cubic HgCd3Te4 [P-43m, cubic], reaction: release_Cd by the RPA on a reaction (on r2SCAN's orbitals) => random-phase approximation (RPA) energy cost of separating out solid Cd 1.03 eV per Cd atom